Task: estimate the r2SCAN result for Cu substituting for Al at the Σ9 (221)[1-10] symmetric tilt grain boundary in CsCl-type NiAl (substituting on the most open Al site, one solute atom per 0.74 nm²) (remark: not checked against measurements).
Answer: segregation energy from a substitutional site in bulk NiAl (negative if bound) 0.22 eV